Simulation summary

According to r²SCAN, ZrSrF6 (space group P21/m, No. 11) has an atomic volume of 13.1 Å3/atom.
At the r2SCAN+rVV10 level, Zn3CaNa2As4 (space group Imm2, No. 44) shows an atomic volume of 20.2 Å3/atom.
At the r2SCAN0 level, BeSiF6 (space group R-3) shows an atomic volume of 9.0 Å3/atom.
At the r²SCAN level, CrMnCuO4 (space group Imma, No. 74) shows an atomic volume of 10.1 Å3/atom.
At the r²SCAN level, FeF4 (space group P21/c, No. 14) shows an atomic volume of 12.5 Å3/atom.
According to r2SCAN+rVV10, ReBe3ZnN5 (space group P21, No. 4) has an atomic volume of 9.5 Å3/atom.
According to r2SCAN+rVV10, Fe4ZrP2 (space group P42/mnm, No. 136) has an atomic volume of 12.7 Å3/atom.
At the r2SCAN+rVV10 level, Ta3SI6Br (space group P3m1) shows an atomic volume of 30.0 Å3/atom.